unimolecular decomposition of the free WCl<sub>5</sub>(NiPr<sub>2</sub>) cation to Cl + WCl<sub>4</sub>(NiPr<sub>2</sub>)⁺ by ωB97M-V//ωB97X-D3(BJ) (remark: not checked against measurements; the ion is at best metastable) → fragmentation energy at 0 K 0.82 eV